When Zr5CoRu4 [P4/mmm] is calculated with DFT (r2SCAN), the site moments (Co) is 1.61 μB.